Computed values

Compound  Case  Theory  Remark  Thermochemical threshold energy at 0 K [eV]
the gas-phase dissociative ionization e⁻ + Al(iBu)2 → Al(iBu) + iBu⁺ (rearranged) + 2 e⁻  -  PBE0-D3(BJ)//ωB97X-D3(BJ)  not checked against measurements  8.29
dissociation of an isolated IrH₂Cl molecule into IrH₂ and Cl⁻ upon capture of a free electron  -  ωB97M-V//ωB97X-D3(BJ)  not checked against measurements  -0.17
gas-phase dissociative electron attachment e⁻ + Hf(EtCp)(NMe2)2 → Hf(EtCp)(NMe2)⁻ + NMe2  -  B2GP-PLYP-D3(BJ)//ωB97X-D3(BJ)  not checked against measurements; spin-contaminated  3.79
gas-phase dissociative ionization e⁻ + InMe2(iBu) → InMe2⁺ + iBu + 2 e⁻  -  ωB97M-V//ωB97X-D3(BJ)  not checked against measurements  8.43
gas-phase EI fragmentation pathway RuO₂ + e⁻ → RuO + O⁺ + 2e⁻  -  ωB97M-V//ωB97X-D3(BJ)  not checked against measurements  19.01
gas-phase dissociative electron attachment e⁻ + SiF3(acac) → SiF2(acac) + F⁻  acac: acetylacetonato  ωB97M-V//ωB97X-D3(BJ)  not checked against measurements  1.74
gas-phase dissociative ionization e⁻ + WO2Et2 → WO2Et + C2H5⁺ + 2 e⁻  -  B2GP-PLYP-D3(BJ)//ωB97X-D3(BJ)  not checked against measurements  11.37
ionizing electron collision that splits a free BN molecule to give B + N⁺ + 2e  parent molecule: boron mononitride  r2SCAN-D4//ωB97X-D3(BJ)  not checked against measurements  19.59
gas-phase ion-pair formation e⁻ + ZnCl(NEtMe) → ZnCl⁻ + NEtMe⁺ (rearranged) + e⁻  -  B2GP-PLYP-D3(BJ)//ωB97X-D3(BJ)  not checked against measurements  5.98
the gas-phase ion-pair formation e⁻ + MoCl2(CO)3 → MoCl2(CO)2⁻ + CO⁺ + e⁻  -  r2SCAN-D4//ωB97X-D3(BJ)  not checked against measurements; a ground state's spin is unsure  12.07
gas-phase DEA channel Y(OH)₃ + e⁻ → Y(OH)₂⁻ + OH  -  CCSD(T)//ωB97X-D3(BJ)  not checked against measurements  4.43
dissociative electron capture by TaO to give Ta + O⁻ in the gas phase  -  ωB97M-V//ωB97X-D3(BJ)  not checked against measurements; unsure, as CCSD(T) disagrees; includes a large, rough spin-orbit shift; an atom's spin-orbit lowering may be too small  6.21